Computed values

harmonic transition-state theory on optB88-vdW//rev-vdW-DF2 gives the reaction Ru(C2H5)Cp(CO)2* + H* → Ru(C2H5)(CO)2* + CpH* on Ru(0001) precovered with 10.1 H per nm² (1.59 nm² of surface per periodic cell) (remark: the same calculation in rev-vdW-DF2 missed its lab check on clean surfaces' barriers; the layer rearranges into a higher form than its reference, and a lower one may exist; the search may have missed a lower arrangement of the layer; a lower path, on which other bonds change too, may exist; only an estimate, as no saddle converged; may be too fast, as any rise to the separated fragments isn't counted) a log10 k_fwd (s⁻¹ per site, unit coverages) at 200 °C of -8.6, a log10 k_fwd (s⁻¹ per site, unit coverages) at 300 °C of -4.7 and a log10 k_fwd (s⁻¹ per site, unit coverages) at 400 °C of -2.0.

harmonic transition-state theory on rev-vdW-DF2 gives the step in which adsorbed CH3CCHC(CH2)O and adsorbed O react to give adsorbed CH2CCHC(CH2)O and adsorbed OH on Mo(110) (remark: this method missed its lab check on barriers) a log10 k_fwd (s⁻¹ per site, unit coverages) at 200 °C of -1.9, a log10 k_fwd (s⁻¹ per site, unit coverages) at 300 °C of 0.7, a log10 k_fwd (s⁻¹ per site, unit coverages) at 400 °C of 2.5 and a log10 of the reverse rate constant in s⁻¹ at 300 °C, per site at unit coverages of 8.7.